DFT results

We ran DFT-r2SCAN on tetragonal Ra2CuScO4 (space group P4/mmm, tetragonal) and found that its magnetic moment is 0.00 μ_B/atom.
We ran DFT-r2SCAN on trigonal Cs24Pr8BiSb15O48 (space group P3m1, trigonal) and found that its atomic volume is 23.4 Å3/atom.